ReTe2Cl12 (P-1, no. 2), under uniaxial strain of -1.2% in the [001] direction | B1WC | calculated Eg: 2.10 eV